When SiBr2Cl on the Mo/Si-terminated (110) surface of tetragonal MoSi2 is calculated with rev-vdW-DF2, the net Bader charge of the adsorbate is -0.60 e, the adsorption-induced work function change at a coverage of one adsorbate per 1.25 nm² is 0.47 eV and the largest harmonic frequency of the adsorbed species is 510 cm^-1.
We ran rev-vdW-DF2 on CH2C(CH2)OH adsorbed on the Ni(111) surface and found that its net Bader charge of the adsorbate is -0.35 e, its adsorption-induced work function change at a coverage of one adsorbate per 0.85 nm² is -0.79 eV and its largest harmonic frequency of the adsorbed species is 3538 cm^-1.